Calculations on the reaction Ru(dmbd)(CO)3 → Ru(dmbd)(CO)2* + CO* (Ru(dmbd)(CO)3 = tricarbonyl(2,3-dimethylbutadiene)ruthenium) at a full inhibitor layer of butanethiol (bound by BuSH → C4H9S* + ½ H2; 5.6 per nm²) on bare TiN(100) (1.78 nm² cell, gas at 10 Pa) with transition-state theory on optB88-vdW//r²SCAN+rVV10 (remark: not checked against measurements; from a constrained structure, not a true saddle; its electronic state is in doubt; the final products' energy is unknown; the inhibitors move aside, over an unknown barrier; the reference layer relaxed to a lower form; with estimated vibrations) yield a log₁₀ of the net reaction rate per surface site (s⁻¹) at 150 °C, side reactions ignored of -70.0, a log₁₀ of the net reaction rate per surface site (s⁻¹) at 250 °C, side reactions ignored of -57.1 and a log₁₀ of the net reaction rate per surface site (s⁻¹) at 350 °C, side reactions ignored of -48.4.
With LC-ωPBE-D3(BJ)/SMD//B3LYP-D4 with no outer waters, we obtain for the aqueous conversion of [Cu(C4H3O6)(H2O)3]⁻ (square pyramidal, doublet, ligand bound by 1 alcohol O and 1 carboxyl O, protonated at alcohol O) to [Cu(C4H3O6)(H2O)2]⁻ (square planar, doublet, ligand bound by 1 alcohol O and 1 carboxyl O, protonated at alcohol O) (balanced by liquid water; ligand, in any protonation state: L-tartrate) (remark: not checked against measurements) a ΔG°(25 °C) of -6.6 kJ/mol.
Calculations on AlHMe2 adsorbed on fluorinated monoclinic HfO2(-111), with 18.3 F per nm² (coverage 0.76 per nm², reacted: split into AlCH3 (on F) and CH4 (unbound), 1 Al-H and 1 Al-C bonds opened and 1 C-H bond formed) with rev-vdW-DF2//r²SCAN+rVV10 (remark: not checked against measurements; counts from the monomer, though the vapour can be largely dimers; the surface is metastable, as it has a lower form; other products may be lower) yield a reactive adsorption energy E_ads vs. gas-phase adsorbate (more negative = stronger binding) of -1.83 eV.
Calculations on an O atom (bonded to 2 In and 2 Zn at 1.98 to 2.24 Å) in non-crystalline In–Ga–Zn oxide with [In]:[Ga]:[Zn] = 1:1:2 (quenched structure 6, no defects) with HSE06 on r²SCAN geometries (remark: such values missed their lab check; a learned potential made the glass) yield a ¹⁷O quadrupole coupling C_Q (eQV_zz/h) of 4.02 MHz.
Calculations on Mn_6 cluster on α-cristobalite SiO2(101) with 4.9 single silanols per nm² (adsorbed without reacting with the surface) with HSE06+D3(BJ)//r²SCAN+rVV10 (remark: the same calculation in r2SCAN+rVV10 missed its lab check; may include a change of the surface itself; a much lower form may have been missed; rests on an intact structure that is metastable against reacting with the surface; the program warned about an electronic state; the flat form may be barely stable, or a saddle; its magnetic state differs between methods; the flat form isn't level) yield an energy of the heaped or upright form less the flat-lying form of -1.78 eV.
With scalar-relativistic MP2, we obtain for an isolated pair of neutral V and Mn atoms (lowest electronic state found, relative to the separate atoms) (remark: not checked against measurements; far from CCSD(T), as second order isn't enough) an interaction energy ΔE_int at 1 Å of 41.06 eV and an interaction energy ΔE_int at 1.1 Å of 16.71 eV.
With PBE0-D3(BJ)//ωB97X-D3(BJ), we obtain for the gas-phase dissociation GaMe2(nBu) → GaMe2 + nBu (remark: not checked against measurements) a bond dissociation energy at 0 K of 2.94 eV.
With r²SCAN+rVV10, we obtain for the reaction Si-N + NH3 → Si-NH2 + H-N of one molecule with one Si-N bond in a-Si4O5N2 (single typical site: bond length 1.71 Å, Si under attack with 4 N neighbors, departing N with 3 Si neighbors and angles to the bond of 113° and 129°) (remark: a learned potential made the glass; other bonds change too) a change in zero-point energy on forming the prereaction complex from the gas-phase molecule and the empty glass of 0.19 eV.
With HSE, we obtain for wurtzite GaN with Zn on 8.33% of the cation sites and Ti on 8.33% of the cation sites (stress-free, one quasi-random Ga40Zn4Ti4N48 cell, single domain) (remark: not checked against measurements) an elastic tensor component C11 of 341 GPa, an elastic tensor component C12 of 136 GPa, an elastic tensor component C13 of 104 GPa, an elastic tensor component C33 of 354 GPa and an elastic tensor component C44 of 91 GPa.
With r²SCAN on r²SCAN+rVV10 geometries, we obtain for a free-standing brookite TiO2 nanosheet with (100) faces and 6 cation layers (orientation given for a 9.2 × 5.4 × 5.1 Å bulk cell, each surface carrying 1 adsorbed NH3 per 28 Å²) (remark: not checked against measurements; sensitive to the arrangement of H) an abs(E_vac(top face) − E_vac(bottom face)) of 0.00 eV.
With RPBE//rev-vdW-DF2, we obtain for the decomposition of surface-bound RhCl(PF3) to surface-bound Rh(PF3) and chlorine adatom on Rh(111) a barrier height from the adsorbed reactant to the transition state of 0.42 eV.
Calculations on the reaction O-H* + HfCl4 → O-HfCl3* + HCl at a full inhibitor layer of (dimethylamino)trimethylsilane (bound by SiMe3(NMe2) + H* → SiC3H9* + C2H7N; 2.5 per nm²) on amorphous-like RuO2 layer on Ru(0001) with 3.8 surface OH per nm² (modelling Ru's native oxide) (1.57 nm² periodic slab, gas held at 10 Pa) with transition-state theory on r²SCAN+rVV10 (remark: not checked against measurements; from a constrained structure, not a true saddle; one patch of a glass that a learned potential made; other bonds change too; the inhibitors move aside, over an unknown barrier; the top may be a constrained point on the way into the layer; with estimated vibrations) yield a log₁₀ of the net reaction rate per surface site (s⁻¹) at 150 °C, side reactions ignored of -4.1, a log₁₀ of the net reaction rate per surface site (s⁻¹) at 250 °C, side reactions ignored of -3.4 and a log₁₀ of the net reaction rate per surface site (s⁻¹) at 350 °C, side reactions ignored of -3.0.
Calculations on the As interstitial (As_i) in fluorite calcium fluoride with r²SCAN with HSE06 band edges (remark: a lower state may be missing; the host's gap may be too narrow) yield a (2+/1+) defect level above the top of the valence band of 4.72 eV and a (2+/1+) defect level below the bottom of the conduction band of 4.72 eV.
With ωB97M-V//ωB97X-D3(BJ), we obtain for the gas-phase dissociative electron attachment e⁻ + TiMeF3 → TiF3⁻ + CH3 (remark: not checked against measurements) a thermodynamic threshold energy at 0 K of 1.31 eV.
Calculations on the surface reaction CH3CN(ads) + O(ads) → CH2CN(ads) + OH(ads) on Ni(111) with RPBE//rev-vdW-DF2 (remark: not checked against measurements) yield a ΔE_rxn (species adsorbed separately) of 0.72 eV.
With ωB97M(2)//PBE0-D3(BJ), we obtain for the gas-phase reaction CH3CH(CH3)NC(CH3)NC(CH3)CH3 → CH3CH(CH3)NCCH2 + CH3C(CH3)NH (remark: not checked against measurements) a reaction enthalpy at 298 K of 131.7 kJ/mol.
Calculations on the transition state of the gas-phase reaction HN(CH3)2 + Si(OCH3)(OSiH3)3 → CH3OH + Si(OSiH3)3(N(CH3)2) (singlet path, step 2 of 2; second reactant: a molecular model of a methoxy group; surface modeled: silica) with ωB97X-D3(BJ) yield a Si-N bond distance (bond that forms during the reaction) of 1.82 Å and a MBO(Si–N) for the bond formed during the reaction of 0.88.
Calculations on an O atom (bonded to 2 In and 1 Zn at 1.96 to 2.11 Å) in non-crystalline In–Ga–Zn oxide with [In]:[Ga]:[Zn] = 2:1:2 (quenched structure 4, no defects) with LAK on r²SCAN geometries (remark: such values missed their lab check; a learned potential made the glass; the sign means little, as η is near 1) yield a ¹⁷O quadrupole coupling C_Q (eQV_zz/h) of -3.97 MHz.
Calculations on a two-atom system of uncharged Zn and Pb in free space (lowest state found, E(AB) − E(A) − E(B)) with scalar-relativistic r²SCAN (remark: not checked against measurements) yield an interaction energy ΔE_int at 0.35 Å of 8568.7 eV, an interaction energy ΔE_int at 0.4 Å of 5892.5 eV, an interaction energy ΔE_int at 0.45 Å of 4172.3 eV, an interaction energy ΔE_int at 0.5 Å of 2991.6 eV, an interaction energy ΔE_int at 0.6 Å of 1577.1 eV and an interaction energy ΔE_int at 0.7 Å of 887.1 eV.
Calculations on monoclinic (P21/c) ZrO2 with In on 6.25% of the cation sites and compensating vacancies on 1.56% of the O sites (clamped to the polar phase's (001) plane at +2% biaxial strain, in its own lowest orientation, one quasi-random Zr30In2O63 cell) with LDA (remark: not checked against measurements) yield a pseudocubic lattice parameter, shortest axis of 5.114 Å, a middle pseudocubic lattice parameter of 5.125 Å and a longest pseudocubic lattice constant of 5.316 Å.
With PBE0-D3(BJ)//ωB97X-D3(BJ), we obtain for dissociative ionization of gaseous BHFCl into BHF + Cl⁺ + 2 e⁻ by electron impact (remark: not checked against measurements) a thermodynamic threshold energy at 0 K of 18.23 eV.
With DD-PBE0 on HSE06 geometries, we obtain for the Cr-B pair (Cr_i–B_Si) in silicon (charge 0, spin 5/2, about C3v symmetry, nucleus: Si with 4 Si at 2.35 to 2.36 Å, 4.61 Å from the atom with the most spin, mean of 3 alike) (remark: the isotropic part lacks core polarization) a ²⁹Si isotropic hyperfine coupling constant of -3.79 MHz and a ²⁹Si dipolar hyperfine coupling T (A∥ = a_iso + 2T) of -0.22 MHz.
Calculations on the gas-phase ion-pair formation e⁻ + BH2(vinyl) → BH2⁺ + C2H3⁻ + e⁻ with r²SCAN-D4//ωB97X-D3(BJ) (remark: not checked against measurements) yield a thermodynamic threshold energy at 0 K of 12.78 eV.
With ωB97M-V//ωB97X-D3(BJ), we obtain for the gas-phase dissociation SeF⁻ → Se + F⁻ (remark: not checked against measurements) a D(0 K) of 2.31 eV.